Calculated properties

Q: What does DFT (r2SCAN) give for a (112) slab of AuBaSi (No. 71)?
A: The E_vac − E_F is 2.92 eV.

Task: estimate the DFT (r2SCAN) result for MnWB (No. 62).
Answer: magnetic moment per atom 0.64 μB per atom

Task: estimate the LDA result for −2%-strained Si(111) with a mixed 2:1 H/I termination.
Answer: grafting reaction energy -0.284 eV per site, surface ionization potential 4.88 eV and electron affinity χ 4.62 eV

Q: What does r²SCAN+rVV10 give for a (110) slab of Sn₄Ir₄Sr₃ (No. 217)?
A: The E_vac − E_F is 2.68 eV.